Simulation summary

| compound | space group | case | theory | remark | result |
|---|---|---|---|---|---|
| cubic Si | Fd-3m | Fe_i at the core of the undissociated screw dislocation, Burgers vector 1/2⟨110⟩, line along ⟨110⟩, core structure: glide set, reconstructed with a double period, one defect per 15.4 Å of line | HSE06 on r2SCAN geometries | the same calculation in r2SCAN missed its lab check | defect–dislocation binding energy at EF = EV + 0.22 eV, positive for attraction 0.11 eV; defect–dislocation binding energy at EF = EV + 0.95 eV, positive for attraction 0.44 eV |
| cubic GaAs | F-43m | substitutional Zn on the Ga site at the Ga-core 90° Shockley partial, Burgers vector 1/6⟨112⟩, line along ⟨110⟩, glide plane (111), core structure: glide set, with the double-period reconstruction, one defect per 16.0 Å of line | dielectric-dependent r2SCAN hybrid on r2SCAN geometries | the same calculation in r2SCAN missed its lab check in Si; includes the potential of a charged line, which depends on the cell | defect–dislocation interaction energy at EF = Eg/2 above the VBM, attraction counted as positive, charge +1 at the core and -1 in bulk 0.19 eV |
| hexagonal SiC | P6_3mc | Si vacancy at the C core of the Frank partial of vacancy type, 4H polytype, b = 1/4[0001], line direction ⟨11-20⟩, fault plane (0001), lowest-energy core found, one defect every 12.3 Å along the line | DFT-r2SCAN | this method missed its lab check in Si; a neighbour fills the vacancy at the core or in the bulk | defect–dislocation binding energy at EF = EV + 0.57 eV, positive for attraction 3.08 eV; defect–dislocation binding energy at EF = EV + 1.74 eV, positive for attraction 3.92 eV |